DFT results

amorphous Ga-Zn oxide (Ga:Zn = 1:5), metal atom (of those within 4 Å) whose 1s level changes most at interstitial H (charge +1) | r2SCAN ΔSCF (remark: not checked against measurements; a learned potential made the glass; some sites include a lasting rearrangement of the glass) | 1-standard-deviation spread of the Zn 2p XPS chemical shift over the 6 sites at which that atom is zinc: 0.29 eV
low-density a-InGaZnO4 (ρ = 5.24 g/cm³), metal with a share of the trapped electrons at interstitial H (charge -1; with two electrons trapped on metals) | r2SCAN ΔSCF (remark: not checked against measurements; a learned potential made the glass; some sites may ionize in a larger cell; most sites include a lasting rearrangement of the glass; most sites are probably less stable than at charge +1) | 1-standard-deviation spread of the Zn 2p XPS chemical shift over the 4 sites at which that atom is zinc: 0.36 eV